DFT results

TaFeSb [I-4m2, tetragonal], point defect V_Ta⁰, -0.5% biaxial epitaxial strain on (001) (ordered-phase indexing), 24-atom simulation cell by DFT-PBEsol -> total magnetic moment per cell 1.091 μ_B, maximum site-projected spin moment 0.320 μ_B